First-principles data

bare (110)-oriented molybdenum surface, surface Mo atom (bonded to H and 10 Mo; level with the adsorbate-free surface's top heavy atom; one of 3 alike) beside reacted HI (split into I (on Mo) and H (on Mo)), at a coverage of 0.89/nm²
functional: PBEsol ΔSCF on r2SCAN+rVV10 geometries
remark: its lab check passed, but had no case like this; other products may be lower
Mo 3d5/2 binding energy (referenced to the Fermi level, calibrated to one measured line): 227.73 eV
Mo 3d5/2 binding energy shift relative to the substrate peak: -0.17 eV

TiCl3 + rearranged SiH3O⁺ + 2e⁻ channel in the electron ionization of gas-phase TiCl3(OSiH3)
functional: B2GP-PLYP-D3(BJ)//ωB97X-D3(BJ)
remark: not checked against measurements
thermodynamic energy threshold E_thr at 0 K: 11.09 eV